HISS predicts that a Ru atom occupying an Al lattice site in corundum (Al2O3) (net spin 0 μB at charge -1 and 1 μB at charge -2) (remark: one charge is never the lowest (negative U); the carrier changes its orbital on the way; from an extrapolated curve; such barriers missed their lab check, and real ones can be far lower) has a classical electron capture barrier at charge -1 from the configuration coordinate diagram of 0.10 eV. r²SCAN gives a Nb atom occupying a Si lattice site in β-Si3N4 [P63/m] (net spin 0 μB at charge -3 and 1 μB at charge -4, in a metastable form at charge -3) (remark: one charge is never the lowest (negative U); an unsure charge correction; such barriers missed their lab check, and real ones can be far lower) a classical electron capture barrier at charge -3 from the configuration coordinate diagram of 0.00 eV and a Marcus barrier for conduction-band electron capture by the -3 charge state of 0.00 eV. r²SCAN predicts that a N atom occupying an O lattice site in indium gallium zinc oxide InGaZnO4 [P2/m] (with its cations ordered, on the O site with 2 Ga + 2 Zn neighbours at a mean 1.99 Å, net spin 2 μB at charge +1 and 1 μB at charge 0, in a metastable form at charge 0) (remark: one charge is never the lowest (negative U); such barriers missed their lab check, and real ones can be far lower) has a classical electron capture barrier at charge +1 from the configuration coordinate diagram of 0.38 eV. HSE predicts that a vacancy of In in bixbyite In2O3 [Ia-3] (on the In site with 6 O neighbours at a mean 2.19 Å, net spin 3 μB at charge +2 and 2 μB at charge +1) (remark: the same atoms are lower as another defect; the spin is unsure; from an extrapolated curve; such barriers missed their lab check, and real ones can be far lower) has a classical electron capture barrier at charge +2 from the configuration coordinate diagram of 0.19 eV. r²SCAN gives a Tc atom occupying a Hf lattice site in m-HfO2 (net spin 1 μB at charge -4 and 0 μB at charge -5) (remark: one charge is never the lowest (negative U); an unsure charge correction; such barriers missed their lab check, and real ones can be far lower) a classical electron capture barrier at charge -4 from the configuration coordinate diagram of 0.04 eV and a Marcus barrier for conduction-band electron capture by the -4 charge state of 0.04 eV. DD-r²SCAN gives C at an interstitial site in zinc-blende Si0.5Ge0.5 [F-43m] (an ordered alloy, net spin 0 μB at charge 0 and 1 μB at charge -1) (remark: from an extrapolated curve; such barriers missed their lab check, and real ones can be far lower) a classical h⁺ capture barrier (CCD curve crossing, q_initial = -1) of 0.64 eV. HSE gives C at an interstitial site in beta-Ga2O3 (net spin 1 μB at charge -1 and 0 μB at charge -2) (remark: such barriers missed their lab check, and real ones can be far lower) a classical electron capture barrier at charge -1 from the configuration coordinate diagram of 0.13 eV and a Marcus barrier for conduction-band electron capture by the -1 charge state of 0.12 eV. HISS predicts that an Au atom occupying a Si lattice site in alpha-quartz SiO2 [P3221] (net spin 1 μB at charge 0 and 0 μB at charge -1) (remark: from an extrapolated curve; such barriers missed their lab check, and real ones can be far lower) has a classical h⁺ capture barrier (CCD curve crossing, q_initial = -1) of 0.66 eV. r²SCAN predicts that a Mn atom occupying a Ga lattice site in gallium nitride GaN (net spin 4 μB at charge 0 and 5 μB at charge -1) (remark: such barriers missed their lab check, and real ones can be far lower) has a classical electron capture barrier at charge 0 from the configuration coordinate diagram of 0.04 eV, a Marcus barrier for conduction-band electron capture by the 0 charge state of 0.05 eV and a Marcus barrier for hole capture in charge state -1 of 0.29 eV. r²SCAN gives a vanadium atom occupying a Ga lattice site in gallium arsenide GaAs (net spin 2 μB at charge 0 and 3 μB at charge -1) (remark: one charge would lose its carrier to a band; such barriers missed their lab check, and real ones can be far lower) a classical electron capture barrier at charge 0 from the configuration coordinate diagram of 0.14 eV, a Marcus barrier for conduction-band electron capture by the 0 charge state of 0.14 eV, a classical h⁺ capture barrier (CCD curve crossing, q_initial = -1) of 1.56 eV and a Marcus barrier for hole capture in charge state -1 of 1.62 eV. DD-r²SCAN gives Ir at an interstitial site in 4H-SiC (net spin 1 μB at charge 0 and 0 μB at charge -1) (remark: from an extrapolated curve; such barriers missed their lab check, and real ones can be far lower) a classical h⁺ capture barrier (CCD curve crossing, q_initial = -1) of 2.37 eV. r²SCAN predicts that a Cu atom occupying a Hf lattice site in ordered Hf0.5Zr0.5O2 [Pc] (net spin 1 μB at charge -2 and 0 μB at charge -3) (remark: one vibration describes it poorly; such barriers missed their lab check, and real ones can be far lower) has a classical electron capture barrier at charge -2 from the configuration coordinate diagram of 0.13 eV and a Marcus barrier for conduction-band electron capture by the -2 charge state of 0.01 eV. HSE gives a H–Pt defect pair (H_i–Pt_Si) in Si (net spin 1 μB at charge 0 and 0 μB at charge -1) (remark: the spin is unsure; the carrier changes its orbital on the way; from an extrapolated curve; such barriers missed their lab check, and real ones can be far lower) a classical h⁺ capture barrier (CCD curve crossing, q_initial = -1) of 0.89 eV. HISS predicts that a vacancy–Y defect pair (Va_Al–Y_Al) in aluminum nitride AlN (net spin 1 μB at charge -2 and 0 μB at charge -3, in a metastable form at charge -2) (remark: from an extrapolated curve; such barriers missed their lab check, and real ones can be far lower) has a classical h⁺ capture barrier (CCD curve crossing, q_initial = -3) of 2.34 eV.